Calculated properties

- Zr2NiSbP [P63/mmc]: MACE-MPA-0 (machine-learned potential) stiffness matrix element C44 83.33 GPa, Voigt-Reuss-Hill Poisson ratio ν_VRH 0.288, polycrystalline longitudinal sound velocity 5.626 km/s, v_t (polycrystal) 3.069 km/s, Debye temperature Θ_D from the average sound velocity 386.0 K
- Zr6MnSn2 [P-62m], at 8 GPa: PBEsol+DMFT theoretical E_g 0.0 eV
- CsUAuTe3 [Cmcm]: PBEsol (remark: doubtful: the result may have an error that comes from the set-up or the analysis) maximum site-projected spin moment 2.037 μB
- Mg3HgSSe3 [Pm]: PET-OMAD-S (machine-learned potential) bulk modulus B 49 GPa
- NbRu4Al3 [Cmmm], ε_biax = +1.6% in the (100) plane, all other strains zero: rMS-RPBEl N(E) within ~0.2 eV of E_F 0.461 states/eV per atom
- RuCu2O5 [I4mm]: LDA N(E) within ~0.2 eV of E_F 0.310 states/eV per atom
- RbAuTeSe2 [C2/c], same cell size and shape as CsAuTeSe2: r²SCAN theoretical lowest direct bandgap 1.537 eV
- HfZrIr6B [F-43m], ε_biax = +3% in the (001) plane, all other strains zero: AM05 N(E) within ~0.2 eV of E_F 0.436 states/eV per atom